| formula | system | functional | remark | result |
|---|---|---|---|---|
| adsorbed TiI on N/Ti-terminated TiN(100) | - | RPBE//rev-vdW-DF2 | the same calculation in rev-vdW-DF2 missed its lab check | formation energy referenced to solid Ti and gas-phase HI and H₂ -0.13 eV |
| Mo(HBr)(NH)Br₃ adsorbed on the Mo/N-terminated (001) surface of β-Mo₂N | - | RPBE//rev-vdW-DF2 | the same calculation in rev-vdW-DF2 missed its lab check | E_form using solid Mo and HBr, NH₃ and H₂ gases as references -3.83 eV |
| atomic Rh adsorbed on Rh(211) | - | r²SCAN+rVV10//rev-vdW-DF2 | the same calculation in rev-vdW-DF2 missed its lab check; the slab's lower magnetic state isn't used | E_f vs. bulk Rh 0.39 eV |
| CHNH₂ on the (111) surface of nickel | - | RPBE//rev-vdW-DF2 | the same calculation in rev-vdW-DF2 missed its lab check | formation energy relative to CH₄(g), NH₃(g) and H₂(g) 1.98 eV |
| NC(O)O adsorbed on Cu(111) | - | rev-vdW-DF2 | this method missed its lab check | reaction energy of formation from gaseous NH₃, CH₄, H₂O and H₂ 3.71 eV |
| adsorbed hydrogen atom on HfSi(210) with Si termination (unit cell with b < c < a) | - | optB88-vdW//rev-vdW-DF2 | the same calculation in rev-vdW-DF2 missed its lab check | ΔEf (vs. H₂(g)) -0.21 eV |
| cyclo[CH(SiH)CHCHCHCH] adsorbed on Si-terminated C49-TiSi2(021) (axes a < c < b) | - | optB88-vdW//rev-vdW-DF2 | the same calculation in rev-vdW-DF2 missed its lab check | formation energy relative to SiH₄(g), CH₄(g) and H₂(g) 4.69 eV |
| water interstitial (H2O or 2 OH) in a-InGaZnO₄ (low density, 4.75 g cm⁻³) | at a site beside a void where it rests at charge 0 as two hydroxyls, with O bonded to Zn at 2.08 Å, Zn at 2.13 Å, Zn at 2.16 Å, and O bonded to Zn at 1.99 Å, In at 2.12 Å, Fermi level at the conduction band minimum, against water vapour | HISS | a learned potential made the glass; not checked against measurements, and a related check on crystals missed; without dispersion; one site in one model | defect formation energy, q = 0 -2.56 eV |
| Al(CH3) adsorbed on Ru(0001) | - | optB88-vdW//rev-vdW-DF2 | the same calculation in rev-vdW-DF2 missed its lab check | formation energy referenced to solid Al and gas-phase CH₄ and H₂ -1.13 eV |
| one added water molecule (whole or as two hydroxyls) in amorphous In-Ga-Zn oxide (In:Ga:Zn = 5:1:3) | at a site beside a void where it rests at charge 0 as two hydroxyls, with O bonded to Zn at 1.93 Å, In at 2.14 Å, and O bonded to In at 2.18 Å, Zn at 2.22 Å, In at 2.25 Å, Fermi level at the conduction band minimum, against water vapour | HSE06 (relaxed in HSE06) | a learned potential made the glass; not checked against measurements, and a related check on crystals missed; without dispersion; one site in one model | defect formation energy, q = 0 -0.51 eV |
| atomic H adsorbed on Si-terminated CoSi2(111) precovered with 6.3 CH2CHCH2 per nm² | 1.12 nm² cell | r²SCAN+rVV10//rev-vdW-DF2 | the same calculation in rev-vdW-DF2 missed its lab check on clean surfaces; the surface itself rearranges; the search may have missed a lower arrangement of the layer | ΔEf (vs. H₂(g)) -0.34 eV; adsorption energy difference from the bare surface (positive if weaker) 0.16 eV |
| MoO(OH) on Si-terminated tetragonal MoSi₂(112) | - | optB88-vdW//rev-vdW-DF2 | the same calculation in rev-vdW-DF2 missed its lab check; some starts fell apart, so it may be short-lived | formation energy referenced to solid Mo and gas-phase H₂O and H₂ -1.83 eV |
| Ni(CH3CH(CH2)NC(CH3)NCH(CH3)CH3)(iPr-amd) adsorbed on Al/Ni-terminated NiAl(110) | iPr-amd: N,N'-diisopropylacetamidinate | optB88-vdW//rev-vdW-DF2 | the same calculation in rev-vdW-DF2 missed its lab check | E_form using solid Ni and CH₄, NH₃ and H₂ gases as references 11.85 eV |
| IrCl on the (111) surface of iridium | - | rev-vdW-DF2 | this method missed its lab check | formation energy referenced to solid Ir and gas-phase HCl and H₂ 0.02 eV |
| chain-C6 adsorbed on Co/Si-terminated CoSi(100) | chain-C6: a chain of bare carbon atoms | RPBE//rev-vdW-DF2 | the same calculation in rev-vdW-DF2 missed its lab check | energy of formation from CH₄(g) and H₂(g) 12.86 eV |
| star-C4 adsorbed on Si-terminated NbSi2(10-12) | star-C4: three bare carbon atoms around a fourth | r²SCAN+rVV10//rev-vdW-DF2 | the same calculation in rev-vdW-DF2 missed its lab check | energy of formation from CH₄(g) and H₂(g) 6.57 eV |
| atomic N adsorbed on Mo(110) precovered with 7.1 NH per nm² | 1.12 nm² cell | rev-vdW-DF2 | this method missed its lab check on clean surfaces; the layer has a lower arrangement that the search missed; the search may have missed a lower arrangement of the layer | energy of formation from NH₃(g) and H₂(g) -0.81 eV; adsorption energy difference from the bare surface (positive if weaker) 0.14 eV |
| Ir(EtCp) adsorbed on Si-terminated IrSi(011) (axes b < a < c) | - | optB88-vdW//rev-vdW-DF2 | the same calculation in rev-vdW-DF2 missed its lab check | formation energy referenced to solid Ir and gas-phase CH₄ and H₂ 5.71 eV |
| O vacancy in amorphous In–Zn–O with a cation ratio In:Zn of 1:1 | average over sites, Fermi energy at the conduction band bottom, with respect to ½O₂ | HISS | a learned potential made the glass; not checked against measurements | defect formation energy, q = +2 3.60 eV |
| an interstitial N2 molecule in amorphous In-Zn oxide (In:Zn = 1:3) | at a site beside a void where it rests at charge 0 as an N2 molecule, with N bonded to Zn at 2.06 Å, and N bonded to Zn at 2.46 Å, Fermi level at the conduction band minimum, against N2 gas | HSE06 (relaxed in HSE06) | a learned potential made the glass; not checked against measurements; without dispersion; one site in one model | defect formation energy, q = 0 1.89 eV |
| N_O defect in a-In-Ga-Zn-O with a cation ratio of In:Ga:Zn = 1:3:2 | oxygen position formerly bound to gallium (1.82 Å) and zinc (1.99, 2.00, 2.02 Å), electron chemical potential at the CBM, atomic references ½N₂ and ½O₂ | HSE06 (relaxed in HSE06) | a learned potential made the glass; not checked against measurements, and a related check on crystals missed; one site in one model | defect formation energy, q = +1 6.11 eV; defect formation energy, q = 0 5.00 eV; defect formation energy, q = -1 3.58 eV |
| N_O defect in a-In-Ga-Zn-O with a cation ratio of In:Ga:Zn = 2:1:3 | O site with Zn–O = 1.89 Å and In–O = 2.05, 2.12 Å before defect formation, EF = E_CBM, chemical potentials from ½N₂ and ½O₂ | DFT-r2SCAN | a learned potential made the glass; not checked against measurements, and a related check on crystals missed; one site in one model | defect formation energy, q = +1 4.99 eV; defect formation energy, q = -1 4.87 eV |
| SiCl on (010)-oriented ScSi with a mixed Sc/Si terminating layer (crystal axes chosen so that c < a < b) | - | optB88-vdW//rev-vdW-DF2 | the same calculation in rev-vdW-DF2 missed its lab check; a bond is so stretched that an adsorbate may be little more than its pieces | formation energy relative to SiH₄(g), HCl(g) and H₂(g) -2.06 eV |
| SiH2I adsorbed on Si-terminated MnP-type RhSi(011) (axes b < a < c) | - | rev-vdW-DF2 | this method missed its lab check | formation energy relative to SiH₄(g), HI(g) and H₂(g) -2.32 eV |